Task: estimate the HSE06 result for LiAgZnSiSe3Te (P1).
Answer: formation energy -0.64 eV per atom

Task: estimate the PET-MAD-S 1.6 (machine-learned potential) result for Hg6SSe4Te (P3m1).
Answer: bulk modulus 46 GPa